With PBEsol, we obtain for Ag2Zn2InGa (space group No. 6) a density of 8.536 g/cm³, a mean distance to the nearest neighbour of 2.727 Å, a mean distance from Ga to its 12 nearest neighbours of 2.911 Å and a mean distance from In to its 12 nearest neighbours of 2.956 Å.
With LDA, we obtain for a Zn-for-In substitution in Ba2InGa3Ge4 (space group No. 115) (sublattice concentration 1/4) a density of states within about 0.4 eV of the Fermi level of 0.345 states/eV per atom.
Calculations on a neutral S vacancy in Cs3RbS2 (space group P-4m2) (24-atom cell, from the pure elements) with HSE06 (remark: doubtful: it includes the strain energy of another functional's geometry) yield a formation energy of 4.03 eV.
Calculations on the NbMo2(10-10) surface (space group No. 164) (t_film = 15.5 Å) with r²SCAN yield a density of states within about 0.2 eV of the Fermi level of 0.649 states/eV per atom.
With r²SCAN, we obtain for Al2PAs (space group R-3m) a lattice constant a of 3.626 Å, a lattice constant c of 36.07 Å, a density of 3.878 g/cm³, a mean distance to the nearest neighbour of 2.553 Å and a shortest distance between two atoms of 2.516 Å.
With r²SCAN, we obtain for a neutral Pb-site vacancy in K2PbSeTe (space group No. 11) (40-atom supercell) (remark: doubtful: the moment doesn't fit the electron count, so bands are partly filled on this k-mesh) a net spin moment of the cell of 0.985 μB and a largest spin moment on one atom of 0.636 μB.
With PBEsol, we obtain for Ni substituting for Mn in NaMnSi2O6 (space group C2/c) (1 in 4) a net spin moment of the cell of 13 μB and a largest spin moment on one atom of 3.174 μB.
Calculations on Ga5BN6 (space group No. 189) with PET-MAD-S 1.6 (machine-learned potential) (remark: doubtful: it includes the strain energy of another functional's geometry) yield an energy of mixing from BN and GaN in the P-6m2 structure of 137.7 meV/atom.
With r²SCAN, we obtain for CaFeIrP2 (space group No. 119) a density of states within about 0.4 eV of the Fermi level of 0.353 states/eV per atom.
Calculations on a (10-10) surface slab of SmCd2 (with a thickness of about 9 Å) with PBEsol yield a lattice constant a of 3.268 Å, a lattice constant b of 5.054 Å, a mean distance to the nearest neighbour of 3.048 Å and a height between the outermost atoms of 7.377 Å.
Calculations on the MgTi2C(11-20) surface (space group No. 166) (t_film = 9.2 Å) with r²SCAN yield a mean distance to the nearest neighbour of 2.296 Å, a distance between the film's outermost nuclei of 7.643 Å and a shortest distance between two atoms of 1.960 Å.
With PBEsol+D3(BJ), we obtain for the beta-Ca3N2(10-10) surface (t_film = 7.1 Å) an electron affinity of 2.11 eV.
Calculations on the (100) surface of Ca2CuO3 (space group Immm) (9.7 Å film) with HSE06 yield a density of states within about 0.2 eV of the Fermi level of 0.176 states/eV per atom.
With r2SCAN+D3(BJ), we obtain for Cd4Hg3S6Se (space group Cm) a formation energy of -0.59 eV per atom.
Calculations on Fe7Co2 (space group P-3m1) with vdW-DF2 yield a density of states within about 0.2 eV of the Fermi level of 0.418 states/eV per atom, a spin polarisation near the Fermi level of -15.93 % and a largest spin moment on one atom of 2.650 μB.
With vdW-DF-cx, we obtain for a sheet of LiZnCl3 (space group C2/m) (1 layer) a formation energy of -1.49 eV per atom.
With r2SCAN+D3(BJ)-ATM, we obtain for an Ag-for-Hg substitution in SrHgAs2O7 (space group No. 2) (sublattice concentration 1/4) a net spin moment of the cell of 1 μB and a largest spin moment on one atom of 0.504 μB.
Calculations on a S-for-P substitution (next to 4 Al) in GaAlPSb (space group No. 115) (sublattice concentration 1/8) with HSE06 yield a substitution energy of 0.48 eV.
With HSE06, we obtain for the (101) surface of MgLa2Co2 (space group P4/mbm) (8.7 Å film) a density of states within about 0.2 eV of the Fermi level of 0.533 states/eV per atom.
Calculations on a Nb-for-Sn substitution in rock salt SnSe (6.25% Nb-doped) with LDA (remark: doubtful: the moment doesn't fit the electron count, so bands are partly filled on this k-mesh) yield a net spin moment of the cell of 2.118 μB and a largest spin moment on one atom of 1.705 μB.
Calculations on Y2PdAuAl4 (space group No. 38) with HSE06 yield a calculated band gap of 0.00 eV.
With r²SCAN, we obtain for a neutral Cu-site vacancy in MnCu3Te4 (space group No. 215) (32-atom supercell) a density of states within about 0.4 eV of the Fermi level of 0.649 states/eV per atom, a spin polarisation near the Fermi level of 12.16 %, a net spin moment of the cell of 10.67 μB and a largest spin moment on one atom of 3.899 μB.
With r2SCAN+rVV10, we obtain for wolframite-type GaTaO4 (space group P2/c) a formation energy of -2.75 eV per atom.
With LDA, we obtain for a Cu-for-Ti substitution in TiO2-II (25% Cu-doped) a net spin moment of the cell of 0.913 μB and a largest spin moment on one atom of 0.365 μB.
Calculations on a neutral Si vacancy (site 2 of 5) in Si5C7 (space group Pmm2) (48-atom cell, Si-rich) with PBEsol yield a formation energy of -0.48 eV.
Calculations on a neutral Hf-site vacancy (next to 3 C and 3 N) in Hf4Cr2CN5 (space group No. 164) (48-atom supercell) with PBEsol yield a density of states within about 0.4 eV of the Fermi level of 0.292 states/eV per atom, a spin polarisation near the Fermi level of 5.77 %, a net spin moment of the cell of 18.91 μB and a largest spin moment on one atom of 2.283 μB.
With HSE06, we obtain for the CoPS(010) surface (space group No. 14) (t_film = 13.4 Å) a calculated band gap of 0.88 eV. In the lab, bulk CoPS (pyrite-type derivative, tetragonal) shows a band gap of 0.4 eV (298 K).
Calculations on the Pd5Al2(001) surface (space group No. 15) (t_film = 7.1 Å) with PBEsol yield a calculated band gap of 0.00 eV.
Calculations on the (100) surface of Si7C (space group I-42m) (5.2 Å film) with LDA (remark: doubtful: it includes the strain energy of another functional's geometry) yield a surface energy of 1.62 J/m².
With PBEsol, we obtain for a neutral Mo-site vacancy in a sheet of WMoS4 (24-atom supercell) an ionization potential of 5.65 eV.
With HSE06, we obtain for a neutral Mg-site vacancy in RbMg4Sb3 (space group No. 123) (32-atom supercell) a calculated widest gap near the Fermi level of 1.080 eV and a calculated gap between filled and empty levels of 0.000 eV.
With HSE06, we obtain for PdBiS (space group No. 198) a density of states within about 0.4 eV of the Fermi level of 0.319 states/eV per atom.